crystal; symmetry; system; method; remark; result
tantalum monoarsenide (TaAs); I41md; -0.8% (001) biaxial strain; PBEsol; -; "E(ε) − E(0) 2.216 meV per atom; average in-plane normal stress (+ tensile, − compressive) -2.694 GPa"
W3MoO12; P4; -1.5% (001) biaxial strain; PET-OMAD-S (machine-learned potential); -; "E(ε) − E(0) 2.928 meV per atom; average in-plane normal stress (+ tensile, − compressive) -2.420 GPa"
MgSn2O3; P21/m; +2.4% uniaxial strain along [010], other dimensions held; PBE+D3(BJ); -; "E(ε) − E(0) 2.570 meV per atom; tension-positive uniaxial stress 2.296 GPa"
Na2NiAlF7; Imma; +3.6% [100]/[001] shear strain; SevenNet-0 (machine-learned potential); -; "E(ε) − E(0) 1.381 meV per atom; tangential stress 1.001 GPa"
WMoS4; -; 2D slab, strained +3% along both in-plane axes; Stillinger-Weber (force field); -; "E(ε) − E(0) 21.11 meV per atom; mean in-plane stress (σxx + σyy)/2 (negative in compression) 3.718 N/m"
InCo3BiS2; R-3m; -1.5% (0001) biaxial strain; MACE-MPA-0 (machine-learned potential); -; "E(ε) − E(0) 3.581 meV per atom; average in-plane normal stress (+ tensile, − compressive) -2.376 GPa"
CdIn2SnSb4; Cm; under biaxial strain of +1.5% in the (001) plane, other dimensions fixed; PET-OMAD-S (machine-learned potential); -; "E(ε) − E(0) 4.871 meV per atom; average in-plane normal stress (+ tensile, − compressive) 1.408 GPa"
GeSi5C6; P3m1; under biaxial strain of -4.5% in the (0001) plane, other dimensions fixed; PBE; -; "E(ε) − E(0) 85.97 meV per atom; average in-plane normal stress (+ tensile, − compressive) -31.28 GPa"
CuAlGeSe4; I-4; -2% biaxial strain in the (100) plane; PET-MAD-S 1.6 (machine-learned potential); -; "E(ε) − E(0) 4.156 meV per atom; average in-plane normal stress (+ tensile, − compressive) -1.452 GPa"
Ge9Si; R3m; under biaxial strain of -3.6% in the (0001) plane, other dimensions fixed; Tersoff (force field); -; "E(ε) − E(0) 39.49 meV per atom; average in-plane normal stress (+ tensile, − compressive) -8.483 GPa"
Sr2ZrVO6; P4/mmm; +1.5% (001) biaxial strain; WC; doubtful: it includes the strain energy of another functional's geometry; E(ε) − E(0) 15.55 meV per atom
Hf2NbCr2N5; R3m; -2% (0001) biaxial strain; MACE-MPA-0 (machine-learned potential); -; "E(ε) − E(0) 10.59 meV per atom; average in-plane normal stress (+ tensile, − compressive) -8.244 GPa"
Cd4S3Se; Pmm2; -0.8% (001) biaxial strain; MACE-MPA-0 (machine-learned potential); -; "E(ε) − E(0) 0.381 meV per atom; average in-plane normal stress (+ tensile, − compressive) -0.282 GPa"
InGaSb2; P3m1; -2% biaxial strain in the (0001) plane; CHGNet 0.3.0 (machine-learned potential); -; "E(ε) − E(0) 2.695 meV per atom; average in-plane normal stress (+ tensile, − compressive) -0.684 GPa"
SnSiO4; Cmmm; +4.5% shear strain between [001] and [010]; rigid-ion Morse (force field); -; "E(ε) − E(0) 2.530 meV per atom; tangential stress 1.911 GPa"
wurtzite GaN; P63mc; +1.2% biaxial strain in the (11-20) plane; r2SCAN; -; "E(ε) − E(0) 3.550 meV per atom; average in-plane normal stress (+ tensile, − compressive) 4.609 GPa"
sodium metaniobate (NaNbO3); R3m; -0.75% (0001) biaxial strain; PBE; -; "E(ε) − E(0) 1.191 meV per atom; average in-plane normal stress (+ tensile, − compressive) -1.942 GPa"
GeSiO4; P21/c; +1% uniaxial strain parallel to [001]; rigid-ion Morse (force field); -; "E(ε) − E(0) 0.963 meV per atom; tension-positive uniaxial stress 3.542 GPa"
niobium monophosphide (NbP); I41md; -1% uniaxial strain parallel to [110]; WC; -; "E(ε) − E(0) 1.834 meV per atom; tension-positive uniaxial stress -3.729 GPa"
SnGeSSe3; P3m1; -1.6% (0001) biaxial strain; r²SCAN+D3(BJ); -; "E(ε) − E(0) 6.321 meV per atom; average in-plane normal stress (+ tensile, − compressive) -2.671 GPa"
corundum-type Mg4Ta2O9; -; -1.5% (11-20) biaxial strain; r2SCAN; -; "E(ε) − E(0) 5.050 meV per atom; average in-plane normal stress (+ tensile, − compressive) -4.932 GPa"
SnPtS4; P3m1; +0.8% (0001) biaxial strain; PBE+D3(BJ); -; "E(ε) − E(0) 1.474 meV per atom; average in-plane normal stress (+ tensile, − compressive) 1.427 GPa"
TiIrCo2; P4/mmm; +1% (110) biaxial strain; MACE-MPA-0 (machine-learned potential); -; "E(ε) − E(0) 2.891 meV per atom; average in-plane normal stress (+ tensile, − compressive) 3.595 GPa"
monoclinic aluminum orthoniobate; C2/m; under biaxial strain of -4.5% in the (001) plane, other dimensions fixed; PBE; -; "E(ε) − E(0) 73.06 meV per atom; average in-plane normal stress (+ tensile, − compressive) -23.84 GPa"
WMo3S8; Pmm2; +1% biaxial strain in the (010) plane; r²SCAN+D3(BJ); -; "E(ε) − E(0) 2.945 meV per atom; average in-plane normal stress (+ tensile, − compressive) 2.833 GPa"
AlAsS2Se2; P-4; -1% uniaxial strain parallel to [110]; PET-OMat-S+D3(BJ) (machine-learned potential); -; "E(ε) − E(0) 0.074 meV per atom; tension-positive uniaxial stress -0.084 GPa"
Zr2HfTiO8; Immm; -1.6% (001) biaxial strain; PET-MAD-S 1.6+D3(BJ) (machine-learned potential); -; "E(ε) − E(0) 12.20 meV per atom; average in-plane normal stress (+ tensile, − compressive) -10.45 GPa"
L12 MnNi3; -; +2% uniaxial strain parallel to [111]; MACE-MPA-0 (machine-learned potential); -; "E(ε) − E(0) 4.275 meV per atom; tension-positive uniaxial stress 5.946 GPa"
Hf2V3N5; R-3m; +1.6% (0001) biaxial strain; SevenNet-l3i5 (machine-learned potential); -; "E(ε) − E(0) 4.996 meV per atom; average in-plane normal stress (+ tensile, − compressive) 5.145 GPa"
La3Re2O10; C2/m; -0.75% (001) biaxial strain; SevenNet-l3i5 (machine-learned potential); -; "E(ε) − E(0) 0.709 meV per atom; average in-plane normal stress (+ tensile, − compressive) -1.126 GPa"
YInSc5N7; Cm; -2% biaxial strain in the (001) plane; PBE; -; "E(ε) − E(0) 12.20 meV per atom; average in-plane normal stress (+ tensile, − compressive) -8.270 GPa"
gallium monoarsenide (GaAs); -; +1.6% uniaxial strain parallel to [110]; PBE+D3(BJ); -; "E(ε) − E(0) 1.933 meV per atom; tension-positive uniaxial stress 1.662 GPa"